r2SCAN on r2SCAN+rVV10 geometries run on Ru(0001) with one hcp-bound O atom per four top-layer Ru atoms (2×2 periodicity), surface Ru atom (bonded to 9 Ru, and to O of the adsorbate; 1.2 Å below the adsorbate-free surface's top heavy atom) beside intact adsorbed BuPO3H2, θ = 0.57 nm⁻² finished: net Bader charge of the ruthenium atom in the ground state = 0.21 e, Bader charge on core-ionised Ru, counting the hole's positive charge = -0.10 e